First-principles data

r2SCAN+rVV10 gives Cs2NbSeBr5 (I4mm) a net spin moment of 0.00 μB per atom.
r2SCAN meta-GGA gives intermetallic TiPd5 (Cmmm) a net spin moment of 0.00 μB per atom.